Calculated properties

VRu2Si (P4/mmm), Ta substituting for V, 1 in 8 by r2SCAN -> density of states N(E) averaged over approximately EF ± 0.4 eV 0.568 states/eV per atom, spin polarisation in the vicinity of the Fermi level 73.79 %, largest atomic spin magnetic moment 1.283 μB